Q: What does r²SCAN+D3(BJ) give for TaWS3Se (P1)?
A: The density of states within about 0.4 eV of the Fermi level is 0.413 states/eV per atom.